DFT results

At the r²SCAN level, MoNb4Ge3 (101) in I4/mcm (film thickness 9.0 Å) shows a work function φ of 4.13 eV. According to HSE06, the (110) surface of TaRuCoZn in F-43m (8.5 Å film) has a work function φ of 4.49 eV. At the HSE06 level, Ru5Hf4Y (110) in P4/mmm (film thickness 9.1 Å) shows a work function φ of 4.19 eV. According to HSE06, NiScC2 (100) in P4/nmm (film thickness 10.0 Å) has a work function φ of 3.54 eV. At the PBEsol level, Nb2TaTiN4 (110) in P4mm (film thickness 8.6 Å) shows a work function φ of 3.11 eV. At the mBEEF level, a (110) film of TiRuRhZn (about 8 Å thick, with Ni for the outermost Rh) shows a work function φ of 4.48 eV. According to optB88-vdW, the (101) surface of Nb4GaGe in P4/mcc (6.0 Å film) has a work function φ of 4.16 eV. At the PBEsol level, Al2Zn4Sc3 (001) in C2/m (film thickness 14.5 Å) shows a work function φ of 3.85 eV. At the LDA level, Sn4Ir4In2Ba (001) in I-42m (film thickness 9.6 Å) shows a work function φ of 4.36 eV. At the HSE06 level, Sc4S (10-11) in R-3m (film thickness 11.7 Å) shows a work function φ of 2.74 eV. According to r²SCAN, the (11-20) surface of NiCu5 in P-3m1 (3.8 Å film) has a work function φ of 4.44 eV. At the WC level, Y5N (11-20) in R-3m (film thickness 3.5 Å) shows a work function φ of 1.96 eV. At the MS-PBEl level, Ru2Mo3Nb4 (10-10) in P-3m1 (film thickness 7.7 Å) shows a work function φ of 3.81 eV. According to rev-vdW-DF2, NiIr2 (100) in Immm (film thickness 12.1 Å) has a work function φ of 5.25 eV. At the WC level, AlCaF6 (001) in Fm-3m (film thickness 4.0 Å) (remark: doubtful) shows a work function φ of 8.86 eV. According to LDA, a (110) thin film of PdRhScMg (approximately 11 Å thick, with Cd on the outermost Mg sites) has a work function φ of 4.39 eV.